amorphous mixed oxide of indium, gallium and zinc in the atomic proportions 2:1:1, O atom (bonded to 3 In; 3.28 Å from the defect) at an O vacancy (charge 0; the missing O was bonded to 3 In; nearest metals In at 1.7 Å, In at 1.9 Å, In at 2.3 Å, In at 3.1 Å and Ga at 3.3 Å) / DFT-r2SCAN (remark: such values missed their lab check; a learned potential made the glass) / quadrupole coupling C_Q of ¹⁷O: 3.57 MHz / field-gradient asymmetry η: 0.39
amorphous mixed oxide of indium, gallium and zinc in the atomic proportions 4:2:3, O atom (bonded to 1 In, 1 Ga and 1 Zn; 3.54 Å from the defect) at an O vacancy holding one H (charge +1; as H on metal; the missing O was bonded to 1 In, 1 Ga and 1 Zn; nearest metals Ga at 2.0 Å, Zn at 2.0 Å, In at 2.2 Å, In at 3.2 Å and In at 3.3 Å) / HSE06 on r²SCAN geometries (remark: such values missed their lab check; a learned potential made the glass; includes a lasting rearrangement of the glass) / quadrupole coupling C_Q of ¹⁷O: 5.43 MHz
non-crystalline InGaZnO<sub>4</sub>, O atom (bonded to 1 Ga and 2 Zn; to 1 In, 1 Ga and 2 Zn without the defect; 3.03 Å from the defect) at interstitial H (charge -1; as H on metal; nearest metals Zn at 1.7 Å, Zn at 1.7 Å, Ga at 2.2 Å, In at 2.8 Å and In at 3.0 Å) / DFT-r2SCAN (remark: such values missed their lab check; a learned potential made the glass; usually not the lowest form at this charge; the sign means little, as η is near 1) / quadrupole coupling C_Q of ¹⁷O: 3.35 MHz / field-gradient asymmetry η: 0.93
amorphous In-Ga-Zn oxide (In:Ga:Zn = 3:1:1), O atom (bonded to 3 In; 3.70 Å from the defect) at an O vacancy (charge 0; the missing O was bonded to 2 In and 1 Zn; nearest metals In at 1.7 Å, Zn at 1.8 Å, In at 1.9 Å, In at 3.3 Å and Zn at 3.3 Å) / LAK on r²SCAN geometries (remark: such values missed their lab check; a learned potential made the glass; it may ionize in a larger cell; includes a lasting rearrangement of the glass) / quadrupole coupling C_Q of ¹⁷O: -3.99 MHz
amorphous mixed oxide of indium, gallium and zinc in the atomic proportions 1:1:2, O atom (bonded to 1 Ga and 2 Zn; 3.08 Å from the defect) at an O vacancy holding one H (charge +1; as H on metal; the missing O was bonded to 1 In, 1 Ga and 2 Zn; nearest metals In at 2.0 Å, Zn at 2.3 Å, Zn at 2.4 Å, Ga at 2.7 Å and Zn at 3.5 Å) / HSE06 on r²SCAN geometries (remark: such values missed their lab check; a learned potential made the glass; includes a lasting rearrangement of the glass) / quadrupole coupling C_Q of ¹⁷O: 5.27 MHz
amorphous Ga2O3, O atom (bonded to 3 Ga at 1.86 to 2.00 Å), defect-free, quenched sample 4 / LAK on r²SCAN geometries (remark: such values missed their lab check; a learned potential made the glass) / quadrupole coupling C_Q of ¹⁷O: 4.86 MHz